| crystal | space group | system | functional | frequency ω at which the normalized cumulative κL of 100 nm grains reaches 50% [cm-1] | frequency ω at which the normalized cumulative κL of 100 nm grains reaches 90% [cm-1] |
|---|---|---|---|---|---|
| Sm2BaS4 | Pnma, no. 62 | evaluated at temperature T = 300 K | r2SCAN+rVV10 | 55 | 108 |